Simulation summary

Within r2SCAN, an In atom (with a share of the trapped electrons; neighbours O at 2.20, 2.20, 2.25 and 2.46 Å; nearest metal Zn at 2.85 Å; 3.07 Å from the defect) at interstitial H (charge -1; as a hydroxyl; nearest metals Zn at 2.3 Å, Zn at 2.4 Å, Zn at 2.4 Å, Zn at 2.5 Å and In at 2.8 Å) in amorphous In-Zn oxide (In:Zn = 1:5) (remark: a learned potential made the glass; it may ionize in a larger cell; metals trap two of the electrons, and in HSE06 such forms are almost never as stable as charge +1) is found to have a sphere-projected s population difference for the same atom (defective minus defect-free) of 0.16.

A Ga atom (with a share of the trapped electrons; neighbours O at 1.89, 1.97 and 2.03 Å; nearest metal Zn at 2.46 Å; 2.71 Å from the defect) at interstitial H (charge -1; as a hydroxyl; nearest metals In at 2.6 Å, In at 2.6 Å, Ga at 2.7 Å, Ga at 2.8 Å and In at 2.8 Å) in low-density non-crystalline InGaZnO$_{4}$ (mass density 5.24 g/cm³) was studied in r2SCAN (remark: a learned potential made the glass; metals trap two of the electrons, and in HSE06 such forms are almost never as stable as charge +1), where its sphere-projected s population difference for the same atom (defective minus defect-free) equals 0.16.

An In atom (with a share of the trapped electrons; neighbours O at 2.23, 2.37, 2.50 and 2.50 Å; nearest metal Zn at 2.98 Å; 2.7 Å from the defect) at interstitial H (charge -1; as a hydroxyl; nearest metals Zn at 2.5 Å, In at 2.7 Å, Ga at 2.8 Å, In at 2.8 Å and In at 3.0 Å) in amorphous 1:3:2 indium-gallium-zinc oxide was studied in r2SCAN (remark: a learned potential made the glass; metals trap two of the electrons, and in HSE06 such forms are almost never as stable as charge +1; includes a lasting rearrangement of the glass), where its sphere-projected s population difference for the same atom (defective minus defect-free) equals 0.35.

A Ga atom (with a share of the trapped electrons; neighbours O at 1.84, 1.90 and 1.99 Å; nearest metal In at 2.82 Å; 1.6 Å from the defect) at an O vacancy holding one H (charge -1; as H on metal; the missing O was bonded to 4 In; nearest metals Ga at 1.6 Å, In at 2.2 Å, In at 2.3 Å, In at 2.6 Å and In at 3.7 Å) in indium gallium oxide (amorphous, 3 In per 1 Ga) was studied in r2SCAN (remark: a learned potential made the glass; it may ionize in a larger cell; metals trap two of the electrons, and in HSE06 such forms are almost never as stable as charge +1), where its sphere-projected s population difference for the same atom (defective minus defect-free) equals 0.11.

An In atom (with a share of the trapped electrons; neighbours O at 2.09, 2.12 and 2.21 Å; nearest metal Ga at 2.56 Å; 6.19 Å from the defect) at interstitial H (charge -1; as a hydroxyl; nearest metals Zn at 2.3 Å, Ga at 2.4 Å, Zn at 2.9 Å, In at 2.9 Å and Ga at 3.0 Å) in amorphous 1:2:1 indium-gallium-zinc oxide was studied in r2SCAN (remark: a learned potential made the glass; metals trap two of the electrons, and in HSE06 such forms are almost never as stable as charge +1; includes a lasting rearrangement of the glass), where its sphere-projected s population difference for the same atom (defective minus defect-free) equals 0.16.

An In atom (with a share of the trapped electrons; neighbours O at 2.10, 2.13 and 2.23 Å; nearest metal Zn at 2.61 Å; 4.19 Å from the defect) at an O vacancy holding one H (charge -1; as H on metal; the missing O was bonded to 3 In and 1 Zn; nearest metals In at 2.2 Å, In at 2.2 Å, Zn at 2.3 Å, In at 2.3 Å and Ga at 3.2 Å) in amorphous 4:2:3 indium-gallium-zinc oxide was studied in r2SCAN (remark: a learned potential made the glass; it may ionize in a larger cell; metals trap two of the electrons, and in HSE06 such forms are almost never as stable as charge +1), where its sphere-projected s population difference for the same atom (defective minus defect-free) equals 0.15.

An In atom (with a share of the trapped electrons; neighbours O at 2.10, 2.12, 2.13, 2.28 and 2.44 Å; nearest metal In at 3.20 Å; 2.17 Å from the defect) at an O vacancy (charge 0; the missing O was bonded to 2 In and 2 Zn; nearest metals In at 1.8 Å, In at 2.2 Å, Zn at 2.4 Å, Zn at 3.0 Å and Zn at 3.4 Å) in amorphous In-Ga-Zn oxide (In:Ga:Zn = 1:1:4) was studied in r2SCAN (remark: a learned potential made the glass; it may ionize in a larger cell), where its sphere-projected s population difference for the same atom (defective minus defect-free) equals 0.05.

A Ga atom (with a share of the trapped electrons; neighbours O at 1.84, 1.86 and 1.91 Å; nearest metal Ga at 2.59 Å; 1.44 Å from the defect) at an O vacancy (charge 0; the missing O was bonded to 2 Ga and 1 Zn; nearest metals Ga at 1.4 Å, Ga at 1.6 Å, Zn at 1.7 Å, Zn at 3.3 Å and Zn at 3.4 Å) in gallium zinc oxide (amorphous, 1 Ga per 5 Zn) was studied in r2SCAN (remark: a learned potential made the glass), where its sphere-projected s population difference for the same atom (defective minus defect-free) equals 0.06.

An In atom (with a share of the trapped electrons; neighbours O at 2.10, 2.10, 2.37 and 2.57 Å; nearest metal In at 2.84 Å; 3.3 Å from the defect) at interstitial H (charge -1; as a hydroxyl; nearest metals Ga at 2.6 Å, Ga at 2.6 Å, In at 2.8 Å, Ga at 3.1 Å and Ga at 3.1 Å) in amorphous In-Ga oxide (In:Ga = 1:5) was studied in r2SCAN (remark: a learned potential made the glass; metals trap two of the electrons, and in HSE06 such forms are almost never as stable as charge +1), where its sphere-projected s population difference for the same atom (defective minus defect-free) equals 0.15.

An In atom (with a share of the trapped electrons; neighbours O at 2.12, 2.13, 2.22, 2.28 and 2.52 Å; nearest metal Zn at 2.67 Å; 1.97 Å from the defect) at an O vacancy (charge 0; the missing O was bonded to 2 In and 2 Zn; nearest metals In at 2.0 Å, Zn at 2.0 Å, Zn at 2.1 Å, In at 2.4 Å and Zn at 3.4 Å) in indium zinc oxide (amorphous, 1 In per 2 Zn) was studied in r2SCAN (remark: a learned potential made the glass; it may ionize in a larger cell), where its sphere-projected s population difference for the same atom (defective minus defect-free) equals 0.07.

Within r2SCAN, an In atom (with a share of the trapped electrons; neighbours O at 2.16, 2.23, 2.33 and 2.55 Å; nearest metal In at 3.20 Å; 3.32 Å from the defect) at interstitial H (charge -1; as a hydroxyl; nearest metals In at 2.5 Å, In at 2.8 Å, In at 2.8 Å, Ga at 2.8 Å and Zn at 2.9 Å) in amorphous 10:1:1 indium-gallium-zinc oxide (remark: a learned potential made the glass; it may ionize in a larger cell; metals trap two of the electrons, and in HSE06 such forms are almost never as stable as charge +1; includes a lasting rearrangement of the glass) is found to have a sphere-projected s population difference for the same atom (defective minus defect-free) of 0.19.

Within r2SCAN, a Ga atom (with a share of the trapped electrons; neighbours O at 1.86, 1.87 and 1.94 Å; nearest metal In at 2.53 Å; 2.6 Å from the defect) at interstitial H (charge -1; as a hydroxyl; nearest metals Ga at 2.6 Å, In at 2.6 Å, In at 2.6 Å, In at 2.7 Å and In at 3.2 Å) in indium gallium oxide (amorphous, 1 In per 1 Ga) (remark: a learned potential made the glass; it may ionize in a larger cell; metals trap two of the electrons, and in HSE06 such forms are almost never as stable as charge +1) is found to have a sphere-projected s population difference for the same atom (defective minus defect-free) of 0.11.

A Ga atom (with a share of the trapped electrons; neighbours O at 1.86 and 1.94 Å; H at 2.15 Å; nearest metal Zn at 2.40 Å; 2.15 Å from the defect) at an O vacancy holding one H (charge -1; as H on metal; the missing O was bonded to 3 Ga; nearest metals Ga at 1.8 Å, Ga at 2.2 Å, Ga at 2.4 Å, Ga at 2.8 Å and Zn at 3.2 Å) in amorphous 1:4:1 indium-gallium-zinc oxide was studied in r2SCAN (remark: a learned potential made the glass; it may ionize in a larger cell; metals trap two of the electrons, and in HSE06 such forms are almost never as stable as charge +1), where its sphere-projected s population difference for the same atom (defective minus defect-free) equals 0.27.

Within r2SCAN, an In atom (with a share of the trapped electrons; neighbours O at 2.02, 2.08 and 2.51 Å; nearest metal In at 2.72 Å; 2.62 Å from the defect) at an O vacancy holding one H (charge -1; as H on metal; the missing O was bonded to 2 In and 2 Ga; nearest metals Ga at 1.9 Å, Ga at 2.4 Å, In at 2.5 Å, In at 2.6 Å and In at 2.7 Å) in indium gallium oxide (amorphous, 1 In per 2 Ga) (remark: a learned potential made the glass; metals trap two of the electrons, and in HSE06 such forms are almost never as stable as charge +1) is found to have a sphere-projected s population difference for the same atom (defective minus defect-free) of 0.15.

Within r2SCAN, a Ga atom (with a share of the trapped electrons; neighbours O at 1.91, 2.03, 2.05 and 2.11 Å; nearest metal Ga at 2.41 Å; 4.09 Å from the defect) at interstitial H (charge -1; as a hydroxyl; nearest metals Ga at 2.5 Å, Ga at 2.6 Å, Ga at 2.6 Å, Ga at 2.7 Å and Ga at 3.0 Å) in amorphous Ga2O3 (remark: a learned potential made the glass; metals trap two of the electrons, and in HSE06 such forms are almost never as stable as charge +1) is found to have a sphere-projected s population difference for the same atom (defective minus defect-free) of 0.12.

An In atom (with a share of the trapped electrons; neighbours O at 2.16, 2.17, 2.23, 2.28 and 2.31 Å; nearest metal Ga at 2.87 Å; 2.14 Å from the defect) at an O vacancy (charge 0; the missing O was bonded to 2 In, 1 Ga and 1 Zn; nearest metals Ga at 1.7 Å, In at 2.1 Å, In at 2.4 Å, Zn at 2.7 Å and Zn at 2.9 Å) in amorphous 2:1:3 indium-gallium-zinc oxide was studied in r2SCAN (remark: a learned potential made the glass; it may ionize in a larger cell), where its sphere-projected s population difference for the same atom (defective minus defect-free) equals 0.07.

An In atom (with a share of the trapped electrons; neighbours O at 2.05, 2.18, 2.23 and 2.25 Å; nearest metal In at 2.88 Å; 5.35 Å from the defect) at interstitial H (charge -1; as a hydroxyl; nearest metals Zn at 2.3 Å, Zn at 2.5 Å, In at 2.8 Å, In at 2.8 Å and Zn at 2.9 Å) in amorphous 3:1:2 indium-gallium-zinc oxide was studied in r2SCAN (remark: a learned potential made the glass; it may ionize in a larger cell; metals trap two of the electrons, and in HSE06 such forms are almost never as stable as charge +1), where its sphere-projected s population difference for the same atom (defective minus defect-free) equals 0.10.

An In atom (with a share of the trapped electrons; neighbours O at 2.11, 2.17 and 2.19 Å; nearest metal In at 2.91 Å; 3.69 Å from the defect) at interstitial H (charge -1; as a hydroxyl; nearest metals Zn at 2.5 Å, Ga at 2.5 Å, In at 2.8 Å, Zn at 2.8 Å and In at 3.0 Å) in amorphous 2:2:1 indium-gallium-zinc oxide was studied in r2SCAN (remark: a learned potential made the glass; metals trap two of the electrons, and in HSE06 such forms are almost never as stable as charge +1), where its sphere-projected s population difference for the same atom (defective minus defect-free) equals 0.14.

Within r2SCAN, a Zn atom (with a share of the trapped electrons; neighbours O at 2.01, 2.03 and 2.04 Å; nearest metal Zn at 2.71 Å; 4.76 Å from the defect) at interstitial H (charge -1; as a hydroxyl; nearest metals In at 2.6 Å, In at 2.7 Å, In at 2.7 Å, Zn at 2.9 Å and Zn at 3.1 Å) in indium zinc oxide (amorphous, 1 In per 1 Zn) (remark: a learned potential made the glass; metals trap two of the electrons, and in HSE06 such forms are almost never as stable as charge +1; includes a lasting rearrangement of the glass) is found to have a sphere-projected s population difference for the same atom (defective minus defect-free) of 0.06.

Within r2SCAN, a Ga atom (with a share of the trapped electrons; neighbours O at 1.85, 1.91 and 1.99 Å; nearest metal Ga at 2.42 Å; 1.72 Å from the defect) at an O vacancy (charge 0; the missing O was bonded to 2 Ga and 2 Zn; nearest metals Ga at 1.6 Å, Ga at 1.7 Å, Zn at 2.6 Å, Zn at 2.8 Å and Zn at 3.3 Å) in amorphous Ga-Zn oxide (Ga:Zn = 1:2) (remark: a learned potential made the glass; includes a lasting rearrangement of the glass) is found to have a sphere-projected s population difference for the same atom (defective minus defect-free) of 0.12.

A Ga atom (with a share of the trapped electrons; neighbours O at 1.88, 1.92 and 1.99 Å; nearest metal Zn at 2.55 Å; 1.58 Å from the defect) at an O vacancy holding one H (charge -1; as H on metal; the missing O was bonded to 1 Ga and 2 Zn; nearest metals Zn at 1.6 Å, Ga at 1.6 Å, Zn at 2.2 Å, Zn at 2.6 Å and In at 3.3 Å) in amorphous 2:1:1 indium-gallium-zinc oxide was studied in r2SCAN (remark: a learned potential made the glass; the structure isn't a minimum in HSE06; it may ionize in a larger cell; metals trap two of the electrons, and in HSE06 such forms are almost never as stable as charge +1), where its sphere-projected s population difference for the same atom (defective minus defect-free) equals 0.13.